Simulation summary

crystal, space group, theory, density of states N(E) averaged over approximately EF ± 0.2 eV [states/eV per atom]
CuInF2Cl2, P4mm, LDA, 0.213